DFT results

Ba4In2O (space group No. 141)
functional: PBEsol
atomic volume: 31.8 Å³/atom

InAl4As3Sb2 (space group No. 8)
functional: r2SCAN
atomic volume: 26.3 Å³/atom